When cobalt substituting for lanthanum in hexagonal lanthanum oxide (total magnetic moment 5 μB for q = +3 and 6 μB for q = +2) is calculated with hybrid DFT (HSE06) (remark: the same atoms are lower as another defect; may be a broken-symmetry spin state; the spin is unsure; the host itself traps this carrier about as well), the transition level above valence band (+3/+2) is 0.49 eV and the transition level below conduction band (+3/+2) is 4.75 eV.

We ran DD-r2SCAN on the aluminum-carbon pair (Al_Si–C_i) in 4H-silicon carbide (lowest formation energy configuration for each q) (remark: not checked against measurements) and found that its transition level above valence band (0/-1) is 2.18 eV, its pressure coefficient of the transition level's height above the valence band (0/-1) is 2 meV/GPa and its pressure coefficient of the transition level's depth below the conduction band (0/-1) is 1 meV/GPa.

When the hafnium-vacancy pair (Hf_Y–V_O) in cubic yttrium oxide [Ia-3] (lowest formation energy configuration for each q) is calculated with HSEsol (remark: not checked against measurements), the transition level above valence band (+1/0) is 5.11 eV, the pressure coefficient of the transition level's height above the valence band (+1/0) is 9 meV/GPa and the pressure coefficient of the transition level's depth below the conduction band (+1/0) is 18 meV/GPa.

When palladium substituting for bismuth in monoclinic BiSbTe3 [P2/m] (ordered alloy) is calculated with DD-RSH-CAM (remark: an unsure finite-size correction; spin-orbit coupling matters here, and is left out; less sure for a partly filled d or f shell; a charge may not be stable; this method missed its lab check), the transition level above valence band (-1/-2) is 0.30 eV, the transition level below conduction band (-1/-2) is 0.17 eV, the transition level above valence band (-2/-3) is 0.34 eV and the transition level below conduction band (-2/-3) is 0.13 eV.

We ran DD-r2SCAN on As on N's site next to interstitial Ga in wurtzite GaN [P63mc] (in its lowest form at each charge) (remark: not checked against measurements) and found that its transition level above valence band (+3/+1) is 2.25 eV, its pressure coefficient of the transition level's height above the valence band (+3/+1) is 20 meV/GPa and its pressure coefficient of the transition level's depth below the conduction band (+3/+1) is 18 meV/GPa.

When an interstitial chromium atom in YAG (YAG) [Ia-3d] is calculated with DD-RSH-CAM (remark: a lower state may be missing; less sure for a partly filled d or f shell; the host's gap may be too wide; this method missed its lab check), the transition level above valence band (+4/+3) is 1.21 eV, the transition level below conduction band (+4/+3) is 6.87 eV, the transition level above valence band (+3/+2) is 4.16 eV, the transition level below conduction band (+3/+2) is 3.92 eV, the transition level above valence band (+2/+1) is 6.09 eV and the transition level below conduction band (+2/+1) is 1.99 eV.

We ran DD-r2SCAN on C on Ge's site next to N on Ge's site in diamond-cubic Ge [Fd-3m] (net spin 1 μB at charge 0 and 0 μB at charge -1) and found that its transition level above valence band (0/-1) is 0.34 eV and its transition level below conduction band (0/-1) is 0.37 eV.

When cadmium substituting for gallium in tetragonal GaAlSb2 [P-4m2] (ordered alloy) is calculated with r2SCAN+rVV10 with HSE06 band edges + a hydrogenic model with r2SCAN's band mass (remark: spin-orbit coupling matters here, and is left out; this method missed its lab check), the transition level above valence band (0/-1) is 0.02 eV and the transition level below conduction band (0/-1) is 1.07 eV.

When the nitrogen-vacancy pair (N_As–V_Ga) in zinc-blende gallium arsenide (lowest formation energy configuration for each q) is calculated with DFT (r2SCAN) (remark: the spin is unsure), the transition level above valence band (-1/-2) is 0.30 eV, the pressure coefficient of the transition level's height above the valence band (-1/-2) is -4 meV/GPa and the pressure coefficient of the transition level's depth below the conduction band (-1/-2) is 115 meV/GPa.

We ran hybrid DFT (HSE06) on B on O's site in rhombohedral LaAlO3 [R-3c] (remark: r2SCAN misplaces the host's 4f levels; the host's gap may be too narrow) and found that its transition level above valence band (-2/-3) is 4.75 eV and its transition level below conduction band (-2/-3) is 0.73 eV.

We ran r2SCAN+rVV10 on an adatom of Au on free-standing monolayer WSe2 (2H) under 2% biaxial tension (remark: such values missed their lab check) and found that its transition level above valence band (+1/0) is 0.09 eV, its transition level below conduction band (+1/0) is 1.36 eV, its transition level relative to the vacuum level (+1/0) is -5.35 eV, its transition level above valence band (0/-1) is 1.43 eV, its transition level below conduction band (0/-1) is 0.02 eV and its transition level relative to the vacuum level (0/-1) is -4.00 eV.

When an interstitial nitrogen atom in m-zirconia (net magnetization 0 μB (q = +1), 1 μB (q = 0), metastable geometry for q = +1) is calculated with DFT (r2SCAN) (remark: one charge is never the lowest (negative U); this method missed its lab check), the transition level above valence band (+1/0) is 1.58 eV and the transition level below conduction band (+1/0) is 2.58 eV.

When 2H-MoTe2 (monolayer, free-standing), defect: NH2_Te is calculated with hybrid DFT (HSE06) (remark: the defect holds the carrier little better than the perfect sheet does; the same atoms are lower as another defect; such values missed their lab check), the transition level above valence band (-1/-2) is 1.85 eV, the transition level below conduction band (-1/-2) is -0.28 eV and the transition level relative to the vacuum level (-1/-2) is -3.36 eV.

When N on O's site next to Ta on Hf's site in monoclinic HfO2 [P21/c] (on the O site with 3 Hf neighbours at a mean 2.08 Å, net spin 1 μB at charge +3 and 0 μB at charge +2, in a metastable form at charge +3) is calculated with DD-r2SCAN (remark: one charge is never the lowest (negative U); the pair isn't bound at some charges), the transition level above valence band (+3/+2) is 1.78 eV and the transition level below conduction band (+3/+2) is 4.80 eV.

When cadmium substituting for germanium in triclinic Ge4SeS3 [P-1] (alloy with ordered site occupancy, 2i crystallographic site with 3 adjacent sulfur atoms, 2.44 Å away on average) is calculated with hybrid DFT (HSE06), the transition level above valence band (0/-2) is 1.29 eV and the transition level below conduction band (0/-2) is 0.35 eV.

When an interstitial manganese atom in cubic boron arsenide is calculated with DD-RSH-CAM (remark: a lower state may be missing; less sure for a partly filled d or f shell; this method missed its lab check), the transition level above valence band (+2/+1) is 0.76 eV, the transition level below conduction band (+2/+1) is 1.03 eV, the transition level above valence band (+1/0) is 1.30 eV and the transition level below conduction band (+1/0) is 0.49 eV.

When lithium substituting for zinc in cubic MgZn7Se8 [F-43m] (ordered-alloy cell, site 4b, Se coordination number 4, mean interatomic distance to these Se atoms 2.47 Å) is calculated with hybrid DFT (HSE06) (remark: a charge may not be stable; the host's gap may be too narrow; not checked against measurements), the transition level above valence band (+1/0) is 0.09 eV and the transition level below conduction band (+1/0) is 2.41 eV.

We ran hybrid DFT (HSE06) on S adsorbed on free-standing single-layer InSe (remark: the carrier is lower when delocalised; the same atoms are lower as another defect; such values missed their lab check) and found that its transition level above valence band (0/-1) is 2.72 eV, its transition level below conduction band (0/-1) is -0.45 eV and its transition level relative to the vacuum level (0/-1) is -3.71 eV.

We ran r2SCAN+rVV10 with spin–orbit coupling on substitutional Se on the S site in a freestanding puckered SnS monolayer (remark: an unsure charge correction; such values missed their lab check) and found that its transition level above valence band (0/-2) is 2.18 eV, its transition level below conduction band (0/-2) is -0.40 eV, its transition level relative to the vacuum level (0/-2) is -2.78 eV, its transition level above valence band (+2/0) is -0.31 eV, its transition level below conduction band (+2/0) is 2.10 eV and its transition level relative to the vacuum level (+2/0) is -5.27 eV.

We ran hybrid DFT (HSE06) on copper substituting for tin in rutile tin dioxide (net magnetization 4 μB (q = +1), 3 μB (q = 0), metastable geometry for q = 0) (remark: the spin is unsure) and found that its transition level above valence band (+1/0) is 0.42 eV and its transition level below conduction band (+1/0) is 2.45 eV.

We ran hybrid DFT (HSE06) on the aluminum-carbon pair (Al_Si–C_Si) in beta-silicon nitride (lowest formation energy configuration for each q) (remark: its two charges lie on unlike sites or axes; not checked against measurements) and found that its transition level above valence band (0/-1) is 1.32 eV, its pressure coefficient of the transition level's height above the valence band (0/-1) is -40 meV/GPa and its pressure coefficient of the transition level's depth below the conduction band (0/-1) is 53 meV/GPa.

We ran DD-RSH-CAM on B on S's site in 1T-HfS2 [P-3m1] and found that its transition level above valence band (+3/+1) is 1.26 eV and its transition level below conduction band (+3/+1) is 0.80 eV.

When an interstitial palladium atom in orthorhombic MgZnO2 [Pmc21] (ordered alloy) is calculated with DD-RSH-CAM (remark: a lower state may be missing; less sure for a partly filled d or f shell; the host's gap may be too wide; this method missed its lab check), the transition level above valence band (+4/+3) is 0.91 eV, the transition level below conduction band (+4/+3) is 4.83 eV, the transition level above valence band (+3/+2) is 1.16 eV, the transition level below conduction band (+3/+2) is 4.58 eV, the transition level above valence band (+2/+1) is 2.68 eV and the transition level below conduction band (+2/+1) is 3.05 eV.

We ran HISS on Ti on Si's site in Si2N2O [Cmc21] (net spin 2 μB at charge -2 and 1 μB at charge -3, in a metastable form at charge -2) (remark: one charge is never the lowest (negative U); this method missed its lab check) and found that its transition level above valence band (-2/-3) is 4.46 eV and its transition level below conduction band (-2/-3) is 2.97 eV.

When an added cobalt atom in amorphous silicon oxycarbide with 9% C and no H (lowest-energy site per supercell, averaged over supercells) is calculated with DD-PBE0 on r2SCAN geometries (remark: not checked against measurements; the glass is a bond-switching model), the transition level above valence band (+2/+1) is 3.49 eV.

When Se on S's site beside a vacancy of S across the layer in free-standing monolayer 2H-WS2 is calculated with dielectric-dependent range-separated hybrid r2SCAN (remark: such values missed their lab check), the transition level above valence band (0/-1) is 2.29 eV, the transition level below conduction band (0/-1) is 0.64 eV and the transition level relative to the vacuum level (0/-1) is -4.14 eV.

When lithium substituting for aluminum in 2H-aluminum nitride (total magnetic moment 2 μB for q = 0 and 1 μB for q = -1) is calculated with DD-r2SCAN, the transition level above valence band (0/-1) is 1.63 eV and the transition level below conduction band (0/-1) is 5.02 eV.

When an oxygen–zirconium divacancy (V_O–V_Zr) in HZO [Pc] (1Hf+2Zr-coordinated O site (mean 2.11 Å), net spin polarization 1 μB in the +1 charge state and 0 μB in the 0 charge state, +1 state taken in its metastable configuration) is calculated with DD-r2SCAN, the transition level above valence band (+1/0) is 1.34 eV and the transition level below conduction band (+1/0) is 4.99 eV.

When the aluminum-zirconium pair (Al_Sc–Zr_Sc) in cubic scandium oxide (lowest formation energy configuration for each q) is calculated with DD-r2SCAN (remark: its two charges lie on unlike sites or axes; not checked against measurements), the transition level above valence band (+1/0) is 5.66 eV, the pressure coefficient of the transition level's height above the valence band (+1/0) is 9 meV/GPa and the pressure coefficient of the transition level's depth below the conduction band (+1/0) is -1 meV/GPa.

We ran hybrid DFT (HSE06) on Ge on As's site in Al2SbAs [P-4m2] (an ordered alloy) (remark: spin-orbit coupling matters here, and is left out; may be too deep; not checked against measurements) and found that its transition level above valence band (0/-1) is 0.20 eV and its transition level below conduction band (0/-1) is 1.14 eV.

When interstitial Cr in InAlP2 [P-4m2] is calculated with r2SCAN with HSE06 band edges (remark: a lower state may be missing; less sure for a partly filled d or f shell; a charge may not be stable), the transition level above valence band (+2/+1) is 0.28 eV and the transition level below conduction band (+2/+1) is 1.99 eV.

When oxygen interstitial (O_i) in amorphous Ga-Zn oxide with Ga:Zn = 1:1 (site that relaxes to a peroxide ion in charge state 0, with one O bonded to two Ga at 1.92 and 1.93 Å and the second O to two Zn at 2.04 and 2.13 Å) is calculated with HSE06 (relaxed in HSE06) (remark: a learned potential made the glass; not checked against measurements, and a related check on crystals missed; one site in one model; may include the glass's own relaxation; includes a lasting rearrangement of the glass), the transition level above valence band (0/-2) is 1.33 eV.